Formula  Space group  System  Functional  Remark  Result
GaInZnO₄  R3m, rhombohedral  point defect Si_In, each chemical potential set to the energy per atom of the pure element  HSE06  not checked against measurements  formation energy with Fermi level in mid gap -2.74 eV; most stable charge with Fermi level in mid gap 1 e; formation energy with Fermi level at valence band top (charge +1) -4.26 eV
InMe3 adsorbed on bare wurtzite ZnO(10-10)  -  coverage 0.75 per nm², intact  r²SCAN+rVV10  partly dissociated, with a bond stretched by over 18%; at best metastable, as a reacted form is lower in r2SCAN+rVV10  net Bader charge on the adsorbate 0.20 e; vacuum level shift on adsorption -0.27 eV
CoSi(100) slab with one Hf atom substituted at the Si site 4.4 Å below its Co/Si-terminated surface  -  -  rev-vdW-DF2  -  height of Hf above the clean surface's top atoms -4.31 Å; displacement of Hf from the lattice site 0.11 Å; distance from Hf to the nearest Co 2.48 Å; distance from Hf to the nearest Si 2.74 Å; Bader charge of Hf 1.32 e; largest displacement of a host atom 0.28 Å
amorphous Si₃N₄, surface groups: 4.3 NH₂/nm² + 4.3 NH/nm²  -  reaction N-H* + SiHCl3 → N-SiHCl2* + HCl, surface cell area 1.16 nm², p = 10 Pa  transition-state theory on rev-vdW-DF2//r²SCAN+rVV10  this method missed its lab check on sticking probabilities; its edge-sharing tetrahedra may be unusually reactive; one patch of a glass that a learned potential made; the adsorbed by-product has given its proton to another atom; the slab has a lower form  log10 of the reverse rate constant in s⁻¹ (250 °C) 8.0
sphalerite-structure ZnO:(Li,In) with 4.17 at.% Li and 4.17 at.% In relative to all cations  -  fully relaxed Zn₄₄Li₂In₂O₄₈ supercell, one special quasi-random structure  HSE06 on r²SCAN+rVV10 geometries  this method missed its lab check  computed band gap (counting any defect levels) 2.10 eV
fcc rhodium (100) surface with 7.8 carbon atoms per square nanometer, deposited at random sites and annealed  -  sample-averaged (N = 2), 116 Å² surface area per cell  LAK + Boltzmann transport  the same calculation in r2SCAN missed its lab check  diffuseness 1 - p of electron scattering (share of drift momentum lost, 0 if specular) 0.670; added resistivity times thickness per surface of a thick film 4.42 μΩ cm nm
bare (100) face of TiN  -  Hf atom (bonded to 3 N and 5 C, and to N of the surface) of intact adsorbed HfCp(NMe2)3, surface coverage 0.86 nm⁻²  r²SCAN+rVV10  -  shortest bond length Hf-N 2.16 Å; longest bond length Hf-N 2.29 Å; shortest bond length Hf-C 2.60 Å; longest bond length Hf-C 2.70 Å; bond length Hf-N (to the surface) 2.31 Å; height above the adsorbate-free surface's top heavy atom 2.6 Å
H loss from cyclo[C(CH₂CH₃)CH₂CH₂CH₂CHCH]* to the surface, giving cyclo[C(CH₂CH₃)CH₂CH₂CHCHCH]* + H*, on Ru(0001)  -  -  harmonic transition-state theory on optB88-vdW//rev-vdW-DF2  the same calculation in rev-vdW-DF2 missed its lab check on barriers  log10 of the forward rate constant in s⁻¹ (200 °C) 7.6; log10 of the forward rate constant in s⁻¹ (300 °C) 8.7; log10 of the forward rate constant in s⁻¹ (400 °C) 9.5; log10 of the backward rate constant in s⁻¹ (300 °C, per site at unit coverages) 5.7
amorphous Al₂O₃ surface with F at an areal density of 7.2 atoms/nm²  -  surface Al atom (bonded to 4 O; 2.9 Å below the surface's top heavy atom; one of 2 alike)  r²SCAN ΔSCF on r²SCAN+rVV10 geometries  its lab check passed, but had no case like this; one small patch, and a learned potential made the glass; the surface is metastable, as it has a lower form  core-level Al 2p3/2 binding-energy shift (relative to the substrate's own line) -0.65 eV; initial-state part of the Al 2p3/2 shift (relative to the substrate's own line) -0.84 eV; final-state (screening) part of the Al 2p3/2 shift (relative to the substrate's own line) 0.19 eV
Si₄O₅N₂ on a Si(001) substrate  -  Si dangling bond (backed by three Si, a model of the Pb1 centre) near the interface, 1.0 Å into the Si from interface 2, total charge -1, reaction: Si-H → bare Si + H in a nearby bond  r²SCAN + transition-state theory with a kT/h prefactor  one path at one site in one model; the products have a lower arrangement; a carrier stays in the bands, so the reacting atoms have another charge; the same calculation in HSE06 missed its lab check  log10 of the zero-point-corrected reverse rate per second (at 125 °C) 9.3; log10 of the zero-point-corrected reverse rate per second (at 400 °C) 11.0
a-SiO₂ (4.1 OH/nm²)  -  reaction O-H* + Hf(MeCp)2Me(OMe) → O-Hf(MeCp)2Me* + MeOH (Hf(MeCp)2Me(OMe) = methoxo(methyl)bis(methylcyclopentadienyl)hafnium) at a full inhibitor layer of acetic acid (bound by AcOH + OH* → C2H3O2* + H2O; 3.4 per nm²), less one molecule per cell,, surface cell area 1.45 nm², p = 10 Pa  transition-state theory on rev-vdW-DF2//r²SCAN+rVV10  not checked against measurements; one patch of a glass that a learned potential made; the slab has a lower form; with estimated vibrations  log10 of the rate constant of the reaction from the adsorbed state in s⁻¹ (250 °C) 2.3
SiH₃N(CH₃)₂ adsorbed on Si-terminated PtSi(011) (axes b < a < c)  -  -  rev-vdW-DF2  this method missed its lab check  adsorption energy (negative if bound) -1.39 eV; formation energy (against CH4(g), NH3(g), SiH4(g) and H2(g)) 0.23 eV
NH₂NH on the (111) surface of iridium precovered with 3.9 NH species per nm²  -  1.03 nm² surface supercell  rev-vdW-DF2  the layer has a lower arrangement that the search missed; the search may have missed a lower arrangement of the layer  shortest bond from adsorbate N to surface Ir 2.12 Å; N-H bond length within the adsorbate 1.03 Å; N-N bond length within the adsorbate 1.45 Å
aqueous-phase deprotonation step [Ru(HO₂)(OH)₃(H₂O)₂] → [Ru(HO₂)(OH)₄(H₂O)]⁻ + H⁺  -  ligand, in any protonation state: peroxide  ωB97M-V/C-PCM//B3LYP-D4 with no outer waters and a literature proton hydration energy  the same calculation in ωB97M-V/SMD missed its lab check  pKa at 25 °C 6.0
interstitial Al in amorphous WN  -  relaxed from the largest voids, site-averaged  PBEsol on r²SCAN geometries  the same calculation in r2SCAN missed its lab check; a learned potential made the glass; other atoms move most in some hops; some hops don't start from their lowest state; single hops understate the barrier to diffusion  barrier of the easiest single hop 1.46 eV; solution energy at the easiest hop's saddle (against bulk Al) 0.52 eV
gas-phase dissociative ionization e⁻ + MgMe(NH2) → MgMe + NH2⁺ + 2 e⁻  -  -  CCSD(T)//ωB97X-D3(BJ)  not checked against measurements  thermochemical threshold energy at 0 K 14.79 eV
magnesium solute at the Σ9 (114)[11̄0] coincidence-site-lattice symmetric tilt boundary in bcc molybdenum  -  solute replacing Mo at 1.9 Å from the GB plane, coverage of 1 atom per 0.84 nm²  r2SCAN  this method missed its lab check  segregation energy from a substitutional site in bulk Mo (negative if bound) -0.13 eV
p(2×2) buckled-dimer reconstruction of clean Si(100)  -  band of the Si-Cl stretch of Cl bonded to Si (mixed with the motion of the slab's own bonds; one mode per cell) at the reacting site after the step HfCl4 → HfCl3* + Cl*, 1.2 nm² supercell  PBEsol  the product may have lower forms  mean length of the stretching bonds 2.078 Å
Pd₅MgP  P4/mmm, tetragonal  relaxed using the r2SCAN functional  HSE06 + Boltzmann transport with a constant mean free path  the same calculation in r2SCAN missed its lab check; the mean Hall coefficient's sign depends on the scattering that is assumed  ordinary weak-field Hall coefficient at 295 K (negative if electron-like) (field along a) 5.16 ×10⁻¹⁰ m³/C; ordinary weak-field Hall coefficient at 295 K (negative if electron-like) (field along c) 0.198 ×10⁻¹⁰ m³/C; ordinary weak-field Hall coefficient at 295 K (negative if electron-like) (averaged over directions) 3.50 ×10⁻¹⁰ m³/C
gaseous SiMe3(Me-amd)  -  name: (N,N'-dimethylacetamidinato)trimethylsilane  ωB97M-V//ωB97X-D3(BJ)  not checked against measurements  vertical ionization energy 7.80 eV; adiabatic ionization energy 7.43 eV
hydroxylated monoclinic HfO2(-111), with 2.3 terminal OH and 2.3 bridging OH per nm²  -  surface O atom (bonded to Hf, and to Hf of the adsorbate; accepting an H bond from O; level with the adsorbate-free surface's top heavy atom) beside the adsorbed product of the step O-H* + Hf(OMe)4 → O-Hf(OMe)3* + MeOH, coverage 0.76 per nm²  r²SCAN on r²SCAN+rVV10 geometries  the product may have lower forms  Bader charge of O (ground state) -1.25 e; Bader charge of O (with the core hole, counting its charge) -0.74 e
the product complex of the gas-phase silylation Rh(C2H4)2Cp + SiH4 → Rh(C2H4)2(SiH3) + CpH  -  singlet  PBE0-D3(BJ)//ωB97X-D3(BJ)  not checked against measurements  enthalpy at 298 K relative to the separated reactants -4.3 kJ/mol
Ruddlesden-Popper Sr₂TiO₄ with 2 Sr replaced by La and 2 Ti replaced by Al per 4 formula units  -  lowest arrangement found, stress-free, space group Pmma  r²SCAN+rVV10  not checked against measurements  mean bond length of La 2.579 Å; shortest bond of La 2.367 Å; effective coordination number of La 8.5; largest displacement of La from its ideal site 0.01 Å; mean bond length of Sr 2.642 Å; shortest bond of Sr 2.456 Å
hydrogenated amorphous silicon carbonitride (SiCN:H) with 39% H (modelled as Si36N22C28H54)  -  reaction Si-C + H2S → Si-SH + H-C of one molecule with one Si-C bond, at one 1.84 Å bond picked as typical, with the attacked Si bonded to 2 N and 2 C, and the leaving C to 2 H and 2 Si at angles of 106°, 113° and 114° to the bond  r²SCAN+rVV10  barely checked against measurements; the glass is a bond-switching model; probably about 0.2 eV too low, to judge by coupled cluster on molecules  transition-state energy (relative to the free gas and the empty glass) 2.04 eV; activation barrier (from the molecule's lowest state beside the bond) 1.33 eV
aqueous cleavage of the Si-C bond of Si(OH)3-CH2NH2 (a cluster model of a low-k film, as made or after a plasma) by HF  -  3 additional explicit H₂O, etchant at 1 mol L⁻¹, associative reaction path  LC-ωPBE-D3(BJ)/SMD//B3LYP-D4  this method missed its lab check; the change with temperature is unreliable  log10 of the Eyring rate per bond in s⁻¹ (80 °C, 1 mol/L of etchant) -5.8
gas-phase dissociation MoCp2Me⁺ → MoCpMe⁺ + Cp  -  -  ωB97M-V//ωB97X-D3(BJ)  not checked against measurements; a ground state's spin is unsure  dissociation energy at 0 K 4.50 eV
stack of HfO2/nitrided SiO2 on Si(001)  -  interface 3, the second interface of SiO2 with HfO2  r2SCAN  one small model of the interface; the same calculation in HSE06 missed its lab check  valence band offset (VBM of amorphous SiO2 less that of amorphous HfO2) -0.50 eV; conduction band offset (CBM of amorphous HfO2 less that of amorphous SiO2) -1.42 eV
pristine (1̄11) facet of m-ZrO₂  -  intact adsorbed hexafluoroacetylacetone (enol), surface coverage 0.75 nm⁻²  r²SCAN on r²SCAN+rVV10 geometries  at best metastable, as a reacted form is lower  shift of the vacuum level by the adsorbate (relative to the adsorbate-free surface) 0.26 eV
amorphous 2:1:2 indium-gallium-zinc oxide  -  O atom (bonded to 1 Ga and 2 Zn at 1.78 to 1.96 Å), defect-free quenched configuration #2  r2SCAN  such values missed their lab check; a learned potential made the glass  quadrupole coupling C_Q of ¹⁷O 5.28 MHz; field-gradient asymmetry η 0.75
aqueous conversion of [Nb(C4H4O6)(OH)3(H2O)] (distorted octahedral, singlet, ligand bound by 1 alcohol O and 1 carboxyl O, protonated at alcohol O and carboxyl O) to [NbO(C4H4O6)(OH)(H2O)2] (octahedral, singlet, ligand bound by 1 alcohol O and 1 carboxyl O, protonated at alcohol O and carboxyl O)  -  balanced by liquid water; ligand, in any protonation state: L-tartrate  LC-ωPBE-D3(BJ)/SMD//B3LYP-D4 with no outer waters  not checked against measurements  standard Gibbs energy change at 25 °C 7.4 kJ/mol
Al₂BaSi₂  Pnma, orthorhombic  r²SCAN geometry, b < a < c setting  r²SCAN + SOC  its Fermi surface is small, so slight doping could change this greatly  mean Fermi velocity 3.74 ×10⁵ m/s
first transition state in the aqueous cleavage of the Si-O bond of Si(CH3)(OH)2-OH (a cluster model of a low-k organosilicate) by HF  -  3 further explicit waters, etchant at 1 mol/L, associative path; at this point: Si-F forms and H transfer  ωB97M-V/SMD//B3LYP-D4  -  Si-O Wiberg bond order (bond to the leaving group) 0.70; intrinsic atomic orbital charge on the central Si 1.82 e; intrinsic atomic orbital charge on the leaving O -0.87 e; Si-F Wiberg bond order (forming bond) 0.20